* (100)-oriented Si slab with a 2×1 reconstruction and every dimer atom singly terminated by Cl, one impact of a neutral 25 eV Xe atom, impinging normally, impact parameters 1.91 Å (Si, 1.2 Å below the top) and 0.14 Å (Si, 2.5 Å below the top), slab 0 K, depth below the host's uppermost atom, negative if above: r²SCAN molecular dynamics (remark: one trajectory, not a mean) kinetic energy of the slab (at 1.3 fs) 0.00 eV, kinetic energy of the slab (at 11.6 fs) 0.00 eV, kinetic energy of the slab (at 22.3 fs) 0.01 eV, kinetic energy of the slab (at 33.2 fs) 0.07 eV, kinetic energy of the slab (at 44.5 fs) 0.47 eV, kinetic energy of the slab (at 56.1 fs) 1.45 eV